Computed values

TASK predicts that Ga on Hf's site near the interface of amorphous HfO2 on amorphous InGaZn4O7 (6.1 Å into the amorphous HfO2 from interface 1, at a site bonded to 7 O) (remark: one site in one model; includes a wider rearrangement of the stack; the same calculation in HSE06 missed its lab check) has a (+1/-1) charge transition level above the a-InGaZn4O7 VBM of 0.53 eV.
HSE06 gives interstitial O near the interface of amorphous Al2O3 on amorphous InGaZn4O7 (1.4 Å into the amorphous Al2O3 from interface 2, bonded to 2 Al + 1 In at charge +1, bonded to 2 Al + 1 In at charge -2) (remark: one site in one model; a metastable level; the glass itself may hold the carrier; the defect moves or rebonds away from this site; its depth differs with its charge; this method missed its lab check) a (0/-1) charge transition level above the a-InGaZn4O7 VBM of 1.83 eV, an energy from the 0/-1 transition level up to the amorphous InGaZn4O7 CBM of 0.64 eV, a (0/-1) charge transition level above the a-Al2O3 VBM of 1.85 eV and an energy from the 0/-1 transition level up to the amorphous Al2O3 CBM of 3.58 eV.